At the harmonic transition-state theory on RPBE//rev-vdW-DF2 level, H loss from NH₃* to give NH₂* and H* on the Si-terminated (101̄2) facet of TaSi₂ already carrying 7.9 N adatoms per nm² (surface cell area 1.53 nm²) (remark: the barrier may be too high, as the path starts above the reactants' lowest state; the surface itself rearranges; the layer rearranges into a higher form than its reference, and a lower one may exist; the search may have missed a lower arrangement of the layer; may include a further rebuilding of the surface; any barrier to entering the layer is left out) shows a log10 of the reaction probability per collision from the gas (300 °C, if the layer doesn't block it) of -6.1.
At the DFT (r2SCAN) level, a germanium substitutional on lanthanum (Ge_La) in hexagonal lanthana (overall spin moment 1 μB when the defect charge is -2, 0 μB when it is -3) (remark: one charge is never the lowest (negative U); it has rearranged away from the named sites; the host also self-traps holes; such barriers missed their lab check, and real ones can be far lower) shows a Marcus capture barrier (hole capture at charge -3) of 1.98 eV.
According to PBEsol ΔSCF on r²SCAN+rVV10 geometries, a surface O atom (bonded to 2 Hf, and to Ta of the adsorbate; 0.2 Å below the adsorbate-free surface's top heavy atom) beside the adsorbed product of the step O-H* + Ta(NMe2)5 → O-Ta(NMe2)4* + HNMe2 on hydroxylated monoclinic HfO2(001), with 7.6 bridging OH per nm² (coverage 0.95 per nm²) (remark: its lab check passed, but had no case like this; the product may have lower forms) has a core-level O 1s binding energy (from the vacuum level of the adsorbate-free surface, calibrated to one measured line) of 535.15 eV and a core-level O 1s binding-energy shift (relative to the substrate's own line) of -0.26 eV.
According to r²SCAN+rVV10, a w-Al₀.₆₇Sc₀.₃₃N(0001) capacitor (Pt(111) electrodes, shorted, V = 0) (8 cation planes thick, ordered alloy with zigzag chains of the rarer cation, fcc Pt strained to fit the film, abrupt single-domain model, with W in place of the metal of the electrode's first plane at its top interface, polarized toward the top interface, planes counted from the interface that the polarization points away from) (remark: not checked against measurements; an electrode reconstructed) has a mean cation Bader charge in cation plane 1 of 2.23 e, a mean cation Bader charge in cation plane 2 of 2.23 e, a mean cation Bader charge in cation plane 3 of 2.23 e, a mean cation Bader charge in cation plane 4 of 2.23 e, a mean cation Bader charge in cation plane 5 of 2.23 e and a mean cation Bader charge in cation plane 6 of 2.23 e.